| Compound | Case | Method | Remark | ΔE_seg for the lowest-energy segregation site, bulk Mo interstitial reference (negative = attractive) [eV] |
|---|---|---|---|---|
| H at a Σ = 5 (001) twist boundary in bcc Mo | Γ = 1/0.99 atoms/nm² | DFT-r2SCAN | this method missed its lab check | -0.91 |